We ran r2SCAN meta-GGA on Ba₆Bi₂Br₃Sb (space group #12) (remark: doubtful) and found that its harmonic average of the effective mass of holes over crystal directions is 0.633 mₑ.
When FeVO4 (space group F222) (on the lattice of FeNbO4) is calculated with rev-vdW-DF2, the calculated band gap Eg is 0.0 eV. In the lab, unstrained FeVO4 (phase I, P-1) shows a band gap of 2.1 eV.